First-principles data

Q: What does Meep, on r²SCAN give for AlB<sub>2</sub> (No. 141)?
A: The image contrast of the mask's dense lines is 94.5 % and the two-pitch best-focus delta of the mask is 4.7 nm.

Q: What does Meep, on r²SCAN+rVV10 give for Ga<sub>2</sub>Ir<sub>2</sub>RuHf (No. 164)?
A: The image contrast of the mask's dense lines is 94.9 % and the two-pitch best-focus delta of the mask is 5.7 nm.

Q: What does Meep, on r²SCAN give for YCuSi (P63/mmc)?
A: The image contrast of the mask's dense lines is 94.1 % and the two-pitch best-focus delta of the mask is 9.0 nm.

Task: estimate the Meep, on r²SCAN result for CuHfSi (No. 62).
Answer: image contrast of the mask's dense lines 94.8 % and two-pitch best-focus delta of the mask 6.4 nm

Task: estimate the Meep, on r²SCAN result for RuAl3 (I4/mmm).
Answer: image contrast of the mask's dense lines 91.5 % and two-pitch best-focus delta of the mask 7.5 nm

Task: estimate the Meep, on r²SCAN result for NbTaAs<sub>2</sub> (No. 44).
Answer: image contrast of the mask's dense lines 94.0 % and two-pitch best-focus delta of the mask 5.3 nm

Task: estimate the Meep, on r²SCAN result for WNiB2 (Pmma).
Answer: image contrast of the mask's dense lines 96.7 % and two-pitch best-focus delta of the mask 5.4 nm